DFT results

* wurtzite InN (space group P63mc), interstitial Al, with the pure elements as reservoirs: DFT-HSE06 (remark: an unsure finite-size correction; a lower state may be missing; not checked against measurements) defect formation energy at mid-gap -1.31 eV, defect charge state q (EF at midgap) 3 e, E_f(q = +3, EF = E_VBM) -2.33 eV
* β-silicon nitride, K interstitial, with the pure elements as reservoirs: r²SCAN with HSE06 band edges (remark: a lower state may be missing; not checked against measurements) defect formation energy at mid-gap 1.44 eV, defect charge state q (EF at midgap) 1 e
* monoclinic zirconia (space group P2₁/c), Li dopant on a Zr site, with the pure elements as reservoirs: DFT-HSE06 (remark: a hybrid suits this metal reservoir poorly; not checked against measurements) defect formation energy at mid-gap 7.58 eV, defect charge state q (EF at midgap) -3 e, E_f(q = +1, EF = E_VBM) 8.91 eV, E_f(q = -1, EF = E_VBM) 12.14 eV, E_f(q = -3, EF = E_VBM) 15.48 eV
* rutile (titanium dioxide), Ga dopant on a Ti site, with the pure elements as reservoirs: DFT-HSE06 (remark: a hybrid suits this metal reservoir poorly; not checked against measurements) defect formation energy at mid-gap 4.77 eV, defect charge state q (EF at midgap) -1 e, E_f(q = +1, EF = E_VBM) 5.64 eV, E_f(q = -1, EF = E_VBM) 6.48 eV
* ZrSiO₄ (zirconium silicate) (space group I4₁/amd), Na interstitial, with the pure elements as reservoirs: DFT-HSE06 (remark: a lower state may be missing; not checked against measurements) defect formation energy at mid-gap 1.10 eV, defect charge state q (EF at midgap) 1 e, E_f(q = +1, EF = E_VBM) -2.12 eV, E_f(q = 0, EF = E_VBM) 3.60 eV
* InP (indium phosphide), F dopant on a P site, with the pure elements as reservoirs: DFT-HSE06 (remark: a lower state may be missing; not checked against measurements) defect formation energy at mid-gap -1.29 eV, defect charge state q (EF at midgap) 2 e, E_f(q = +2, EF = E_VBM) -2.70 eV
* ordered Hf₀.₅Zr₀.₅O₂ (space group P1̄), W interstitial, an ordered alloy, with the pure elements as reservoirs: DFT-HSE06 (remark: a lower state may be missing; a hybrid suits this metal reservoir poorly; not checked against measurements) defect formation energy at mid-gap 3.98 eV, defect charge state q (EF at midgap) 3 e, E_f(q = +5, EF = E_VBM) -8.49 eV, E_f(q = +4, EF = E_VBM) -6.61 eV, E_f(q = +3, EF = E_VBM) -4.20 eV, E_f(q = +2, EF = E_VBM) -1.03 eV
* monoclinic As2Se3 (space group P21/c), interstitial Mo, with the pure elements as reservoirs: r²SCAN+rVV10 with HSE06 band edges (remark: a lower state may be missing; not checked against measurements) defect formation energy at mid-gap 1.22 eV, defect charge state q (EF at midgap) 0.00 e
* monoclinic hafnium oxide (space group P2₁/c), Co interstitial, with the pure elements as reservoirs: rev-vdW-DF2 with HSE06 band edges (remark: a lower state may be missing; not checked against measurements) defect formation energy at mid-gap 2.63 eV, defect charge state q (EF at midgap) 2 e
* GaP (gallium phosphide), Sb dopant on a Ga site, with the pure elements as reservoirs: r²SCAN with HSE06 band edges (remark: not checked against measurements) defect formation energy at mid-gap 3.15 eV, defect charge state q (EF at midgap) 1 e
* cristobalite-like germanium diselenide (space group I4̄2d), Ga dopant on a Ge site, with the pure elements as reservoirs: rev-vdW-DF2 with HSE06 band edges (remark: not checked against measurements) defect formation energy at mid-gap -0.53 eV, defect charge state q (EF at midgap) -1 e
* rutile tin dioxide (space group P4₂/mnm), Hf dopant on a Sn site, with the pure elements as reservoirs: DFT-HSE06 (remark: a hybrid suits this metal reservoir poorly; not checked against measurements) defect formation energy at mid-gap -5.57 eV, defect charge state q (EF at midgap) 0.00 e, E_f(q = 0, EF = E_VBM) -5.57 eV
* ferroelectric LiNbO3 (space group R3c), interstitial H, with the pure elements as reservoirs: rev-vdW-DF2 with HSE06 band edges (remark: a lower state may be missing; not checked against measurements) defect formation energy at mid-gap -0.72 eV, defect charge state q (EF at midgap) 1 e
* Ge (germanium), Pd interstitial, with the pure elements as reservoirs: rev-vdW-DF2 with HSE06 band edges (remark: an unsure finite-size correction; a lower state may be missing; not checked against measurements) defect formation energy at mid-gap 1.21 eV, defect charge state q (EF at midgap) 0.00 e
* ordered Sc₀.₁₂₅Al₀.₈₇₅N (space group Cm), B interstitial, an ordered alloy, with the pure elements as reservoirs: r²SCAN with HSE06 band edges (remark: a lower state may be missing; not checked against measurements) defect formation energy at mid-gap 2.69 eV, defect charge state q (EF at midgap) 2 e
* zinc-blende InSb (space group F-43m), interstitial N, with the pure elements as reservoirs: DFT-HSE06 (remark: an unsure finite-size correction; a lower state may be missing; not checked against measurements) defect formation energy at mid-gap 3.29 eV, defect charge state q (EF at midgap) 0.00 e, E_f(q = +1, EF = E_VBM) 3.13 eV, E_f(q = 0, EF = E_VBM) 3.29 eV
* GaAs (gallium arsenide), Li dopant on a Ga site, with the pure elements as reservoirs: r²SCAN with HSE06 band edges (remark: not checked against measurements) defect formation energy at mid-gap 0.75 eV, defect charge state q (EF at midgap) -2 e
* YAl₃N₄ (space group Cm), Ge dopant on an Y site, an ordered alloy, with the pure elements as reservoirs: r²SCAN with HSE06 band edges (remark: not checked against measurements) defect formation energy at mid-gap 0.80 eV, defect charge state q (EF at midgap) 1 e
* alpha-tin monoxide, Cl interstitial, with the pure elements as reservoirs: rev-vdW-DF2 with HSE06 band edges (remark: an unsure finite-size correction; a lower state may be missing; not converged with the cell's size; not checked against measurements) defect formation energy at mid-gap 0.57 eV, defect charge state q (EF at midgap) 1 e
* 4H-silicon carbide, Se dopant on a C site, on the 2b site with 4 Si neighbours at a mean 1.88 Å, with the pure elements as reservoirs: r²SCAN with HSE06 band edges (remark: not converged with the cell's size; not checked against measurements) defect formation energy at mid-gap 3.46 eV, defect charge state q (EF at midgap) 2 e
* YAG garnet, C interstitial, with the pure elements as reservoirs: rev-vdW-DF2 with HSE06 band edges (remark: a lower state may be missing; not checked against measurements) defect formation energy at mid-gap 5.97 eV, defect charge state q (EF at midgap) 2 e
* C (space group Fd-3m), Pt on C's site, with the pure elements as reservoirs: r²SCAN with HSE06 band edges (remark: not converged with the cell's size; not checked against measurements) defect formation energy at mid-gap 13.03 eV, defect charge state q (EF at midgap) 0.00 e
* 3R-MoS2 (space group R3m), As on Mo's site, with the pure elements as reservoirs: rev-vdW-DF2 with HSE06 band edges (remark: not checked against measurements) defect formation energy at mid-gap 5.01 eV, defect charge state q (EF at midgap) -1 e
* ZnO (zinc oxide), F interstitial, with the pure elements as reservoirs: r²SCAN with HSE06 band edges (remark: a lower state may be missing; not checked against measurements) defect formation energy at mid-gap -0.18 eV, defect charge state q (EF at midgap) -1 e